DFT results

crystal  symmetry  theory  remark  E_ads(dissociated O2, adjacent fragments, RPBE) [eV]
(11-2) Mn3Pd7 surface  No. 12  RPBE  on (11−2), next to Mn and Pd  -2.06
(010) η2-CuAl surface  -  RPBE  on (010), next to Al and Cu  -7.22
(10-17) Pd4Ag3 surface  No. 166  RPBE  on (10−17), next to Ag and Pd  -1.23